Computed values

[transition-state theory on optB88-vdW//r2SCAN+rVV10 (no better than guessing on published processes)] pristine Cu(111) compared to a-Al2O3 with a surface OH density of 7.2 per nm², initial uptake of trimethylaluminium after the inhibitor bis(dimethylamino)dimethylsilane (100 Pa; a layer with a one-molecule gap in each cell wherever it stays), precursor at 10 Pa (remark: r2SCAN+rVV10 missed its lab check on sticking probabilities; first steps on ideal surfaces, not a film's selectivity; one patch of a glass that a learned potential made; the limits are for a further step that takes 1 s or no time; the slab has a lower form; this approach missed its lab check on selectivity): minimum log10 ratio of the uptake rate on Cu(111) to that on Al2O3 at 150 °C = -8.7, upper bound of log_10(r_Cu(111)/r_Al2O3), r = uptake rate, at 150 °C = 0.0